First-principles data

r2SCAN+rVV10 run on amorphous SiO2 with 4.1 OH per nm², band of the bend of OH bonded to Si (mixed with the Si-O stretch of OH bonded to Si; the lower in wavenumber of 2 such; one mode per cell) at the reacting site after the step O-H* + SiMe3(NMe2) → O-SiMe2(NMe2)* + CH4, 1.5 nm² cell (remark: such values missed their lab check in r2SCAN+rVV10; one small patch, and a learned potential made the glass; noisy force constants; the product may have lower forms) finished: harmonic vibrational wavenumber ν̃ = 1066 cm^-1